First-principles data

When the P(Se) defect (site 5 of 8) in trigonal PtSn₂TaSe₈ in P3m1 (substituted fraction x = 1/32) is calculated with PET-MAD-S 1.6 (machine-learned potential) (remark: doubtful: it includes the strain energy of another functional's geometry), the substitution energy is 0.78 eV. We ran PET-OMat-S (machine-learned potential) on Pt substituting for Au in YAuAl in Pnma (1 in 8) and found that its substitution energy is -0.97 eV. When Ni substituting for Pt in PtPd3Al3Si in R3 (1 in 4) is calculated with MACE-MPA-0 (machine-learned potential), the substitution energy is 0.93 eV. We ran GGA-PBEsol on O substituting for N (site 3 of 4) in Hf6ZrN7 in C2/m (1 in 21) and found that its substitution energy is -0.98 eV. We ran rVV10 on As substituting for Te (4-fold site) in TaTe2Br2 in C2/m (1 in 16) and found that its substitution energy is 0.03 eV. We ran r²SCAN on the Bi(Ta) defect (6-fold site) in hexagonal TaN in P6̄2m (substituted fraction x = 1/18) (remark: doubtful: two programs disagree under PBEsol) and found that its substitution energy is 7.76 eV. When the Hf(La) defect in tetragonal ZnLa₂Mg in P4/mmm (substituted fraction x = 1/16) is calculated with HSE, the substitution energy is 1.35 eV. When the Ir(Cu) defect in auricupride (Cu₃Au) (substituted fraction x = 1/24) is calculated with MACE-MPA-0 (machine-learned potential), the substitution energy is 0.81 eV. We ran HSE on the Bi(Sc) defect in NaCl-type ScS (substituted fraction x = 1/27) (remark: doubtful: the cell isn't fully relaxed) and found that its substitution energy is 4.17 eV. When the Mo(Zr) defect (7-fold site) in monoclinic CoZr₃Si₃ in C2/m (substituted fraction x = 1/18) is calculated with r²SCAN, the substitution energy is 1.91 eV. When the Ti(Nb) defect (next to 12 Nb, 1 Pd and 1 W) in tetragonal PdWNb₆ in I4/mmm (substituted fraction x = 1/24) is calculated with PET-MAD-S 1.6 (machine-learned potential), the substitution energy is -0.05 eV. We ran r²SCAN on Sb substituting for S (site 2 of 4) in Ag2ZnSiS4 in Pc (1 in 16) and found that its substitution energy is 2.48 eV. When the Sn(Cr) defect (site 1 of 2) in orthorhombic Cr₃C₂ in Cmcm (substituted fraction x = 1/18) is calculated with GGA-PBEsol, the substitution energy is 5.19 eV. When the As(S) defect in orthorhombic Y₂S₂Se in Immm (substituted fraction x = 1/14) is calculated with r²SCAN+D3(BJ)-ATM (remark: doubtful: it includes the strain energy of another functional's geometry), the substitution energy is 3.49 eV. We ran HSE on Pb substituting for Au (next to 9 Au and 3 Sn) in Au5Sn in R32 (1 in 20) (remark: doubtful) and found that its substitution energy is 0.60 eV. We ran PET-MAD-S 1.6 (machine-learned potential) on the Sb(Sn) defect (4-fold site) in tetragonal BiSn₃Ag₄Ba₂ in P4̄m2 (substituted fraction x = 1/12) and found that its substitution energy is -0.22 eV. When the Si(C) defect in tetragonal ZnHgC₄N₄Se₄ in I4̄ (substituted fraction x = 1/8) is calculated with GGA-PBEsol (remark: doubtful: the cell isn't fully relaxed), the substitution energy is 0.65 eV. When C substituting for B in VW2B2 in P4/mbm (1 in 12) is calculated with HSE, the substitution energy is 2.23 eV. When the In(Ge) defect (3-fold site) in monoclinic Rh₂Pt₂Ca₃Ge₄ in C2/m (substituted fraction x = 1/12) is calculated with r²SCAN, the substitution energy is 0.67 eV. When the Ti(Sn) defect in monoclinic SnPd₆Te₂ in Cm (substituted fraction x = 1/4) is calculated with GGA-PBEsol, the substitution energy is -0.56 eV. When the Ta(Nb) defect in tetragonal AlCoNb in I4mm (substituted fraction x = 1/9) is calculated with r²SCAN, the substitution energy is 0.05 eV. We ran BEEF-vdW on the Al(Ga) defect in tetragonal GaPt₆Cr in P4/mmm (substituted fraction x = 1/4) (remark: doubtful: it includes the strain energy of another functional's geometry) and found that its substitution energy is -0.98 eV. When the Au(Co) defect (site 1 of 3) in orthorhombic Co₅Hf₂B₄ in Fmmm (substituted fraction x = 1/15) is calculated with GGA-PBEsol, the substitution energy is 2.77 eV. We ran r²SCAN on the Y(Sr) defect in tetragonal Ag₂CaSr in P4/mmm (substituted fraction x = 1/8) and found that its substitution energy is 0.02 eV.